Simulation summary

In the lab, TiO2 (anatase, I41/amd) shows a smallest direct gap of 3.5 eV. With revPBE, we obtain for hexagonal titanium dioxide [P6222] a computed lowest direct bandgap of 3.569 eV.